r²SCAN+U+rVV10 run on Br2CrF2 [Cmmm] finished: electron effective mass along [001] = 0.035 m_e, me*[010] = 11 m_e, me*[100] = 22 m_e
r²SCAN+rVV10 run on BiInSe3 [R3m] finished: in-plane (ab) electron effective mass = 0.27 m_e, electron effective mass along [001] = 0.37 m_e